Computed values

cesium pentaborate [No. 14] by r²SCAN shifted to the HSE06 gap => onset of direct absorption at 1 per μm 8.32 eV, calculated onset above band gap 0.51 eV, onset of direct absorption at 10 per μm 8.46 eV, direct absorption at 589 nm 0.00 per μm, efficiency of an ideal solar cell 0.5 μm thick by direct absorption 0.0 %
SnCaP [No. 129] by r²SCAN+rVV10 => states at the Fermi level per eV per atom of its element (Ca 3d) 0.075, states at the Fermi level per eV per atom of its element (Sn 5s) 0.042, states at the Fermi level per eV per atom of its element (Sn 5p) 0.30, states at the Fermi level per eV per atom of its element (P 3p) 0.23
SnAlGa14 [No. 123] by DFT (r2SCAN) => volume 18.4 Å³ per atom
Hf5ZnSb3 [P63/mcm] by DFT (r2SCAN) => elastic constant (C11) 235 GPa, elastic constant (C12) 83.2 GPa, elastic constant (C13) 64.0 GPa, elastic constant (C33) 271 GPa, elastic constant (C44) 62.4 GPa
Pd12Ca [No. 191] by DFT (r2SCAN) => permittivity at 633 nm (ε1) -9.0, permittivity at 633 nm (ε2) 18
PdK4As2S8 [No. 2] by r²SCAN+rVV10 => nearest neighbours (As–S) 2.14 Å, nearest neighbours (Pd–S) 2.35 Å, nearest neighbours (K–S) 3.09 Å
Al4Bi2BaO12 [No. 87] by DFT (r2SCAN) => bulk modulus 145 GPa
Pd20Er3P6 [No. 225] by DFT (r2SCAN) => unscreened plasma energy of free electrons 2.82 eV, lowest plasmon 16.75 eV, plasmonic quality −ε1/ε2 at 633 nm 0.17, sunlight absorbed by an opaque piece 45 %, daylight through a 10 nm film 35 %, mean interband ε2 from 800 to 2500 nm 37
V2GaO5 [No. 15] by r²SCAN+U => calculated band gap 0.76 eV
cesium sulfamate [No. 14] by DFT (r2SCAN) => field gradient Vzz (Cs) 3.87 ×10²¹ V/m², field gradient's asymmetry (Cs) 0.71, quadrupole coupling size (Cs) 0.321 MHz, highest NQR line (Cs) 0.065 MHz, field gradient Vzz (N) -8.63 ×10²¹ V/m², field gradient's asymmetry (N) 0.40
Fe3Co3Si2 [R3m] by DFT (r2SCAN) => mean Bader charge (Fe) 0.23 e, mean Bader charge (Co) -0.29 e, mean Bader charge (Si) 0.09 e
Zr6NbAu5 [Cmmm] by DFT (r2SCAN) => colour CIELAB (L*) 78, colour CIELAB (a*) 2, colour CIELAB (b*) 7, colour CIELAB (C*) 7
BaNiAl [P213] by DFT (r2SCAN) => colour CIELAB (L*) 78, colour CIELAB (a*) -2, colour CIELAB (b*) 7, colour CIELAB (C*) 7
Fe4CoLa2Sr3O15 [No. 166] by r²SCAN+U => electrons per atom (filled shells, La 5d) 1.1, band centre from the Fermi level (filled shells, La 5d) -3.45 eV, electrons per atom (filled shells, La 4f) 0.2, band centre from the Fermi level (filled shells, La 4f) -2.51 eV, electrons per atom (filled shells, Co 3d) 6.9, band centre from the Fermi level (filled shells, Co 3d) -4.01 eV
HgBiLiF6 [No. 163] by DFT (r2SCAN) => formation energy -2.34 eV per atom
C26H18I2N2Pd [No. 2] by hybrid DFT (HSE06) => calculated least direct gap 2.67 eV, calculated band gap with spin-orbit coupling 2.41 eV, calculated least direct gap with spin-orbit coupling 2.45 eV
HgMgLi2I6 [No. 146] by r²SCAN+rVV10 => distance to the next valence band 0.02 eV
padmaite (PdBiSe) by DFT (r2SCAN) => field gradient Vzz (Bi) 64.1 ×10²¹ V/m², field gradient's asymmetry (Bi) 0.00, quadrupole coupling size (Bi) 654 MHz, highest NQR line (Bi) 109 MHz, field gradient Vzz (Se) 4.10 ×10²¹ V/m², field gradient's asymmetry (Se) 0.00
In2Pt2Mg [No. 59] by DFT (r2SCAN) => states at the Fermi level 0.40 per eV per atom
Y3SbSe2 [No. 164] by r²SCAN+rVV10 => volume 25.5 Å³ per atom
C13H13BrO3S [P-1] by r²SCAN+rVV10 => volume 10.3 Å³ per atom
Ni2Sc5 [No. 72] by DFT (r2SCAN) => interband ε2 (0.5 eV) 42, interband ε2 (0.75 eV) 32, interband ε2 (1 eV) 23, interband ε2 (1.25 eV) 25, interband ε2 (1.5 eV) 26, interband ε2 (2 eV) 18
Cd5Li2O5 [No. 12] by DFT (r2SCAN) => resistivity times mean free path along worst axis 243 ×10⁻¹⁶ Ω m²
CaCl2 [Pbcn] by r²SCAN+rVV10 => elastic constant (C11) 40.6 GPa, elastic constant (C12) 30.4 GPa, elastic constant (C13) 27.3 GPa, elastic constant (C22) 47.5 GPa, elastic constant (C23) 24.1 GPa, elastic constant (C33) 52.5 GPa
aluminum monoxycarbide [No. 166] by DFT (r2SCAN) => electron mass (in the ab plane) 0.40 m_e, electron mass (along c) 0.22 m_e
Ba2NpCmO6 [No. 12] by r²SCAN+U => electrons per atom (filled shells, Cm 6d) 1.2, band centre from the valence band top (filled shells, Cm 6d) -3.61 eV, electrons per atom (filled shells, Cm 5f) 7.1, band centre from the valence band top (filled shells, Cm 5f) -1.42 eV, electrons per atom (filled shells, O 2p) 4.8, band centre from the valence band top (filled shells, O 2p) -3.09 eV
Ni6Si2P [No. 189] by DFT (r2SCAN) => bulk modulus 213 GPa
ScZrPd [Cmcm] by DFT (r2SCAN) => volume 19.5 Å³ per atom
Ni2Ti4C [No. 227] by DFT (r2SCAN) => permittivity at 633 nm (ε1) 10, permittivity at 633 nm (ε2) 15
Pb2TlKCl6 [No. 146] by r²SCAN+SOC => valence spin splitting 22 meV, valence spin splitting coefficient α 0.33 eV Å, conduction spin splitting 320 meV, conduction spin splitting coefficient α 1.5 eV Å
Co6SrS8 [No. 148] by DFT (r2SCAN) => volume 16.2 Å³ per atom
Al3Bi5Cl12 [No. 167] by r²SCAN+rVV10 => electron mass (in the ab plane) 5.7 m_e, electron mass (along c) 5.4 m_e